Within ωB97X-D3(BJ), the prereaction complex for gas-phase formation of Al(CH3S)F2 and HF from AlF3 and CH3SH by protonolysis (spin multiplicity 1) is found to have an Al–F separation for the bond that undergoes scission in the reaction of 1.66 angstrom, a Mayer bond order for the aluminum–fluorine bond that undergoes cleavage in the reaction of 1.05, a H–S separation for the bond that undergoes scission in the reaction of 1.34 angstrom, a Mayer bond order for the hydrogen–sulfur bond that undergoes cleavage in the reaction of 0.94, an Al-S internuclear distance for the bond formed in going from reactants to products of 2.40 angstrom and a Mayer bond order for the aluminum–sulfur bond established in the course of the reaction of 0.57.